Simulation summary

BiSbV2O8 (P2) by HSE06 hybrid DFT → lattice constant a 5.343 angstrom, lattice constant b 5.871 angstrom, cell parameter along the c axis 6.682 angstrom, D_calc 4.478 g/cm3, average nearest-neighbor distance ⟨dNN⟩ 1.751 angstrom, lattice parameter β (conventional cell) 97.31 °
half-Heusler HfIrSb (F-43m, no. 216) by SCAN → mean atomic volume 20.2 Å³ per atom
ZrCl3Br (Pmn21, no. 31) by r2SCAN+D3(BJ) (remark: without LO-TO splitting) → top zone-centre optical mode 418 1/cm
BaSrPtI (P21/m) by PET-MAD-S 1.6 (machine-learned potential) → Hill shear modulus 15.40 GPa, Young's modulus (Voigt–Reuss–Hill average) 39.61 GPa, highest zone-center phonon frequency of the computed cell 139.3 1/cm, ΔE_mix vs. P21/m Sr2PtI and P21/m Ba2PtI -18.52 meV per atom, ν_VRH 0.286, polycrystalline longitudinal sound velocity 2.805 km s⁻¹
ZrTiS4Br3Cl (P1, no. 1) by r2SCAN+D3(BJ) → hole effective mass mh* harmonically averaged over directions 1.850 m_e, highest zone-center phonon frequency of the computed cell 576.9 1/cm, ΔE_mix vs. P1 Zr2S4Br3Cl and P1 Ti2S4Br3Cl 4.984 meV per atom
TiTa2W3 (P-3m1) by EAM (force field) → bulk modulus K 211 GPa
NbMo (Fd-3m) by r2SCAN meta-GGA → electron-phonon coupling constant λ 0.327, 300 K electron mean free path 12.84 nm
WSTe (R3m), +2% biaxial strain in the (0001) plane by r2SCAN+D3(BJ) → lowest optical-branch frequency at the BZ center (negative for an imaginary mode) 21.19 1/cm
W2IrPt (Cmmm, no. 65) by rSCAN (remark: doubtful: it includes the strain energy of another functional's geometry) → formation enthalpy -0.22 eV per atom
Ta2CoRu5 (I4/mmm), at 1.5 GPa by WC → density of states within about 0.2 eV of the Fermi energy 1.104 states/eV per atom
TiFe3Al2 (P4/mmm) by PET-OMat-S (machine-learned potential) (remark: without LO-TO splitting) → top zone-centre optical mode 337 1/cm
ZnIn3AsTe4 (P1) by DFT-LDA → mean atomic volume 31.1 Å³ per atom